First-principles data

An ordered monolayer of the thiol C12H23F3S (R-SH → RS* + ½ H2, R = 12,12,12-trifluorododecyl) on clean Cu(111) (4.55 molecules per nm², 1 per cell) was studied in optB88-vdW on rev-vdW-DF2 geometries (remark: this kind of calculation missed its lab check; without the metal adatoms that real thiolates bind; such changes were mostly too negative; noisy by about 0.05 eV), where its ΔΦ equals 0.12 eV. An ordered monolayer of the carboxylic acid C13H26O2 (R-COOH → RCOO* + ½ H2, R = dodecyl) on clean Co(0001) (3.81 molecules per nm², 1 per cell) was studied in BEEF-vdW on rev-vdW-DF2 geometries (remark: this kind of calculation missed its lab check; such changes were mostly too negative), where its ΔΦ equals -1.25 eV. An ordered monolayer of the silanetriol C12H28O3Si (O-H* + R-Si(OH)3 → O-Si(OH)2R* + H2O, R = dodecyl) on β-Si₃N₄(0001) substrate with 6.0 OH sites/nm² and 6.0 NH sites/nm² (4 molecules per nm², 2 per cell) was studied in BEEF-vdW on rev-vdW-DF2 geometries (remark: this kind of calculation missed its lab check; such changes were mostly too negative; the silanes aren't cross-linked), where its work function shift ΔΦ on coating (vacuum-level step, excluding band bending) equals -1.61 eV. An ordered monolayer of the sulfonic acid C4H10O3S (R-SO3H → RSO3* + ½ H2, R = butyl) on clean Ru(0001) (3.97 molecules per nm², 1 per cell) was studied in optB88-vdW on rev-vdW-DF2 geometries (remark: this kind of calculation missed its lab check; such changes were mostly too negative; noisy by about 0.05 eV), where its ΔΦ equals -2.87 eV. An ordered monolayer of the carboxylic acid C13H10O2 (R-COOH → RCOO* + H*, R = biphenyl-4-yl, H* on a surface anion) on α-Al₂O₃ (surface orientation (0001), no adsorbates) (5.11 molecules per nm², 2 per cell) was studied in rev-vdW-DF2 (remark: this kind of calculation missed its lab check; such changes were mostly too negative), where its work function shift ΔΦ on coating (vacuum-level step, excluding band bending) equals -1.02 eV. An ordered monolayer of the thiol C10H5F17S (R-SH → RS* + ½ H2, R = 1H,1H,2H,2H-perfluorodecyl) on clean Ta(110) (3.72 molecules per nm², 2 per cell) was studied in optB88-vdW on rev-vdW-DF2 geometries (remark: this kind of calculation missed its lab check; such changes were mostly too negative; noisy by about 0.05 eV), where its ΔΦ equals -0.15 eV. An ordered monolayer of the phosphonic acid C10H6F17O3P (R-PO(OH)2 → RPO3H* + ½ H2, R = 1H,1H,2H,2H-perfluorodecyl) on clean Au(111) (2.75 molecules per nm², 1 per cell) was studied in BEEF-vdW on rev-vdW-DF2 geometries (remark: this kind of calculation missed its lab check; such changes were mostly too negative; without the herringbone reconstruction), where its ΔΦ equals 1.01 eV. An ordered monolayer of the phosphonic acid C4H11O3P (R-PO(OH)2 → RPO3H* + H*, R = butyl, H* on a surface anion) on clean monoclinic HfO₂(1̄11) (2.29 molecules per nm², 1 per cell) was studied in optB88-vdW on rev-vdW-DF2 geometries (remark: this kind of calculation missed its lab check; such changes were mostly too negative; protons moved, so the layer isn't quite the equation's product), where its work function shift ΔΦ on coating (vacuum-level step, excluding band bending) equals -1.36 eV. Within r2SCAN+rVV10 on rev-vdW-DF2 geometries, an ordered monolayer of the phosphonic acid C6H6F9O3P (R-PO(OH)2 → RPO3H* + H*, R = 1H,1H,2H,2H-perfluorohexyl, H* on a surface anion) on bare Cu2O(111) (1.61 molecules per nm², 1 per cell) (remark: this kind of calculation missed its lab check; such changes were mostly too negative; a non-stoichiometric surface may be more stable; protons moved, so the layer isn't quite the equation's product; includes a rearrangement of the surface) is found to have a work function shift ΔΦ on coating (vacuum-level step, excluding band bending) of -0.92 eV. Within rev-vdW-DF2, an ordered monolayer of the thiol C4H10S (R-SH → RS* + ½ H2, R = butyl) on bare Mo(110) (4.09 molecules per nm², 2 per cell) (remark: this kind of calculation missed its lab check; such changes were mostly too negative) is found to have a ΔΦ of -1.94 eV. Within optB88-vdW on rev-vdW-DF2 geometries, an ordered monolayer of the carboxylic acid C19H38O2 (R-COOH → RCOO* + H*, R = octadecyl, H* on a surface anion) on clean monoclinic WO₃(001) (1.84 molecules per nm², 1 per cell) (remark: this kind of calculation missed its lab check; such changes were mostly too negative; protons moved, so the layer isn't quite the equation's product) is found to have a work function shift ΔΦ on coating (vacuum-level step, excluding band bending) of -1.29 eV. An ordered monolayer of the thiol C4H10S (R-SH → RS* + H*, R = butyl, H* on a surface anion) on bare rutile TiO2(110) (2.61 molecules per nm², 1 per cell) was studied in rev-vdW-DF2 (remark: this kind of calculation missed its lab check; sensitive to the slab's thickness; such changes were mostly too negative), where its work function shift ΔΦ on coating (vacuum-level step, excluding band bending) equals -0.72 eV.